Calculated properties

According to HSE06, BeN$_2$Zr (I-42d) has a calculated band gap of 3.0 eV. At the r2SCAN+rVV10 level, Bi$_2$ClCsF$_6$ (P-3m1) shows a calculated band gap of 5.0 eV.